Q: What does r2SCAN give for La2C2Cl [C2/c]?
A: The resistivity times mean free path along worst axis is 925 ×10⁻¹⁶ Ω m².